- Mg1 Rb1 Sb1 (space group P4/nmm, tetragonal), (1 0 0) facet, slab thickness = 12.1 Å: r2SCAN E<sub>vac</sub> − E<sub>VBM</sub> 3.58 eV
- Au1 Cs3 Ge4 (space group Pmmn, orthorhombic), (1 0 0) facet, slab thickness = 17.8 Å: r²SCAN+D3(BJ) E<sub>vac</sub> − E<sub>VBM</sub> 2.50 eV
- thallium astatide (space group Fm-3m, cubic), (0 0 1) facet, slab thickness = 14.0 Å: PBEsol E<sub>vac</sub> − E<sub>VBM</sub> 4.98 eV
- α-magnesium sesquicarbide, (1 0 0) facet, slab thickness = 15.8 Å: PBEsol+D3(BJ) E<sub>vac</sub> − E<sub>VBM</sub> 4.87 eV